First-principles data

Q: What does ωB97M-V//r2SCAN+rVV10 give for the reaction Zn (adatom) + Ga (top layer) → Zn (top layer) + Ga (adatom) (incorporation of an adatom) on clean GaAs (110) (A = 1.35 nm² per surface cell) (remark: not checked against measurements)?
A: The incorporation energy (negative if favourable) is -0.23 eV.

Q: What does HSE06-D3(BJ)//r2SCAN+rVV10 give for the reaction Te (adatom) + P (top layer) → Te (top layer) + P (adatom) (incorporation of an adatom) on bare GaP(110) (in-plane supercell area of 1.25 nm²) (remark: not checked against measurements)?
A: The incorporation energy (negative if favourable) is 0.24 eV.

Task: estimate the r2SCAN+rVV10 result for the reaction Mg (adatom) + Ga (top layer) → Mg (top layer) + Ga (adatom) (incorporation of an adatom) on clean GaAs(110) (1.35 nm² cell) (remark: not checked against measurements).
Answer: incorporation energy (negative if favourable) -0.40 eV